compound  symmetry  case  lab value  method  remark  result
Ti2Pt3S5Se5  P1  Bi substituting for Ti (next to 3 S and 3 Se), 1 in 4  -  rVV10  -  substitution energy E_sub 3.37 eV
AuSnSb  P213  (001) surface, 6.6 Å film  -  HSE  doubtful: the cells may differ in a second way, such as a distortion that only some of them made, so their differences needn't come from the stated change  WF 4.36 eV
Ga3Al3N5As  P3m1, No. 156  neutral Ga vacancy defect (Vac_Ga) (site 2 of 3), 48-atom supercell  -  HSE  -  average DOS within approximately ±0.4 eV of the Fermi level 0.053 states/eV per atom
WPd3  -  (100)-cut slab, film thickness ca. 9 Å, {0001} surface in the underlying hexagonal setting, Au substitution at the outermost Pd positions  -  GGA-PBEsol  -  average DOS within approximately ±0.2 eV of the Fermi level 0.763 states/eV per atom
MgAg2Cu  I4/mmm, No. 139  (100) facet, 4.0 Å slab  -  HSE03  -  calculated bandgap 0.00 eV
ZrTi2Nb2N5  I4mm, No. 107  (110) facet, 8.7 Å slab  -  PET-OMAD-S (machine-learned potential)  -  surface energy 1.11 J/m^2
MgScZnIn  F-43m, No. 216  (110) facet, 12.0 Å slab  -  LDA  doubtful  average DOS within approximately ±0.2 eV of the Fermi level 0.484 states/eV per atom
Nb4TaAlMo2  P4/mmm, No. 123  -  -  GGA-PBEsol  doubtful  mixing energy relative to Nb2AlMo and Nb2TaMo in the Fm-3m structure -26.62 meV atom⁻¹
Zr4Ru  I4/m, No. 87  neutral Zr vacancy defect (Vac_Zr), 25-atom supercell  -  r2SCAN+rVV10  -  average DOS within approximately ±0.4 eV of the Fermi level 0.983 states/eV per atom
Y6GaAs2  P-62m  (10-10) surface, 6.8 Å film  -  HSE  -  WF 2.82 eV
MgHfFe4  F-43m, No. 216  neutral Hf vacancy defect (Vac_Hf), 24-atom supercell  -  TM  -  average DOS within approximately ±0.4 eV of the Fermi level 0.950 states/eV per atom; spin polarization ratio near the Fermi energy -12.69 %; net spin magnetization integrated over the cell 27.49 μ_B; maximum spin magnetic moment on a single atom 1.866 μ_B
ZrSe2  P63/mmc, No. 194  P dopant on a Se site (P_Se) (site 2 of 2), on 1 of 24 sublattice sites  -  HSE06+D3(BJ)  doubtful: it includes the strain energy of another functional's geometry  substitution energy E_sub 1.87 eV
Cu2O  P43212, No. 96  (101) facet, 7.0 Å slab  Cu2O (Pn-3m): ionisation energy = 5.15 eV (photoemission threshold)  GGA-PBEsol  doubtful: the cells may differ in a second way, such as a distortion that only some of them made, so their differences needn't come from the stated change  VBM depth below vacuum 5.07 eV
AuAsTe  -  (010)-cut slab, thickness ≈ 8 Å, indices referred to the ordered cell, P substituted for the outermost As  -  LDA  -  average DOS within approximately ±0.2 eV of the Fermi level 0.367 states/eV per atom
wolframite-type GaTaO4  -  Lu dopant on a Ta site (Lu_Ta), on 1 of 8 sublattice sites  -  optB88-vdW  -  net spin magnetization integrated over the cell 2 μ_B; maximum spin magnetic moment on a single atom 0.464 μ_B
Sc3Hf2ZrN6  C2/m, No. 12  (010) facet, 9.5 Å slab  -  HSEsol  -  calculated bandgap 0.00 eV
Cs2TeI4  I4/mmm, No. 139  neutral Cs vacancy defect (Vac_Cs), 28-atom supercell, elemental reference states  -  GGA-PBEsol  -  defect formation enthalpy ΔH_f 3.64 eV
Pd5Te2  C2/m, No. 12  -  -  GGA-PBEsol  -  heat of formation -0.30 eV/atom
HfZrAsP  P-3m1, No. 164  (11-20) facet, 7.4 Å slab  -  HSE  -  calculated bandgap 0.00 eV
Hf4C3N  -  (110)-cut slab, around 11 Å thick, {100} surface in the parent cubic setting  -  HSE  -  average DOS within approximately ±0.2 eV of the Fermi level 0.122 states/eV per atom
wolframite-type InVO4  -  Na dopant on an In site (Na_In), on 1 of 4 sublattice sites  -  TM  doubtful: it includes the strain energy of another functional's geometry  substitution energy E_sub 3.72 eV
Cs2CuAuI6  I4/mmm, No. 139  (100) facet, 4.0 Å slab  -  r²SCAN  -  calculated minimum direct band gap 0.152 eV
Heusler MnRh2Al  -  (110) facet, 8.4 Å slab  -  HSE  -  net magnetization 1.26 μB per atom
Sr2ZnO2I2  I4/mmm, No. 139  two-dimensional (2D) nanosheet, 3-layer slab  -  r2SCAN+D3(BJ)  -  calculated minimum direct band gap 3.403 eV